MEAM (force field) predicts that MnFe6Co intermetallic (space group P4/mmm, No. 123) (-0.75% [001] uniaxial strain) has an energy relative to the unstrained cell of 0.279 meV/atom and a uniaxial stress, positive in tension of -1.035 GPa.
r²SCAN+D3(BJ) gives C8H10N2O6 (space group P1, No. 1) (-1.2% [100] uniaxial strain) an energy relative to the unstrained cell of 0.069 meV/atom and a uniaxial stress, positive in tension of -0.191 GPa.
PBEsol+D3(BJ) gives Ga2STe (space group R3m, No. 160) (-3% strain along the [1-100] axis, no transverse cell relaxation) an energy relative to the unstrained cell of 6.711 meV/atom and a uniaxial stress, positive in tension of -2.880 GPa.
PET-OMAD-S (machine-learned potential) predicts that orthorhombic CKNS (+2% [100] uniaxial strain) has an energy relative to the unstrained cell of 0.461 meV/atom and a uniaxial stress, positive in tension of 0.356 GPa.
rev-vdW-DF2 gives Bi3S2SbTe4 (space group R3m, No. 160) (-2.4% (0001) biaxial strain) an energy relative to the unstrained cell of 8.572 meV/atom and a mean in-plane stress, positive in tension of -1.877 GPa.
r²SCAN+D3(BJ)-ATM predicts that C4Br4S3 (space group P-1) (-1.5% biaxial strain in the (010) plane) has an energy relative to the unstrained cell of 0.615 meV/atom and a mean in-plane stress, positive in tension of -0.306 GPa.
MACE-MPA-0 (machine-learned potential) predicts that Hf2Co6B (hafnium cobalt boride) (space group Fm-3m, No. 225) (+1.5% (001) biaxial strain) has an energy relative to the unstrained cell of 4.226 meV/atom and a mean in-plane stress, positive in tension of 3.610 GPa.
MACE-MPA-0 (machine-learned potential) gives MnFe8Pd2Ni (space group Pmm2) (+1.2% uniaxial strain along [001]) an energy relative to the unstrained cell of 0.401 meV/atom and a uniaxial stress, positive in tension of 0.889 GPa.
PET-OMat-S (machine-learned potential) predicts that HfTi3O8 (hafnium titanium oxide) (space group Cm, No. 8) (-1% (001) biaxial strain) has an energy relative to the unstrained cell of 1.879 meV/atom and a mean in-plane stress, positive in tension of -2.424 GPa.
PBEsol gives RhCo2Ni8 intermetallic (space group C2/m, No. 12) (-2.4% (010) biaxial strain, out-of-plane dimension fixed) (remark: doubtful) an energy relative to the unstrained cell of 21.96 meV/atom.
PET-MAD-S 1.6 (machine-learned potential) predicts that indium antimonide (space group Cmcm, No. 63) (-0.5% (010) biaxial strain) has an energy relative to the unstrained cell of 0.218 meV/atom and a mean in-plane stress, positive in tension of -0.307 GPa.
r2SCAN gives AsGaIn5Sb5 (space group P3m1, No. 156) (+0.75% (0001) biaxial strain) an energy relative to the unstrained cell of 1.095 meV/atom and a mean in-plane stress, positive in tension of 0.729 GPa.
PET-OMat-S (machine-learned potential) gives HfZr6In intermetallic (space group Amm2, No. 38) (-0.8% [001] uniaxial strain) an energy relative to the unstrained cell of 0.436 meV/atom and a uniaxial stress, positive in tension of -0.769 GPa.
PET-OMat-S (machine-learned potential) gives A15 Cr3Pt (+0.75% (111) biaxial strain) an energy relative to the unstrained cell of 0.340 meV/atom and a mean in-plane stress, positive in tension of 0.524 GPa.
CHGNet 0.3.0+D3(BJ) (machine-learned potential) gives C4Cl3CoO4Si (space group R3) (-1.5% uniaxial strain along [11-20]) an energy relative to the unstrained cell of -0.042 meV/atom and a uniaxial stress, positive in tension of -0.056 GPa.
HSE06 predicts that CrB-type molybdenum monoboride (+1.6% strain along the [010] axis, no transverse cell relaxation) has an energy relative to the unstrained cell of 4.498 meV/atom and a uniaxial stress, positive in tension of 8.844 GPa.